Triangular Co islands of 6 atoms on the (0001) surface of Co (P63/mmc) (unreconstructed, one layer high on the crystal's own sites, 6×6 cell, one bounded by A steps (square microfacets) and one by B steps (triangular microfacets)) was studied in PBEsol (remark: not checked against measurements; includes the corners and the periodic images), where its relative energy of the island with A-type edges with respect to the one with B-type edges equals 281 meV and its A-step minus B-step island energy, normalised by the perimeter length in interatomic spacings equals 27.0 meV.